According to GGA-PBE, CoNiGeSi (Pmn21, no. 31) has a density of states within about 0.2 eV of the Fermi level of 0.348 states/eV per atom. At the GFN1-xTB (tight binding) level, ordered Ge0.875Si0.125 (R3, no. 146) shows a density of states within about 0.2 eV of the Fermi level of 0.143 states/eV per atom.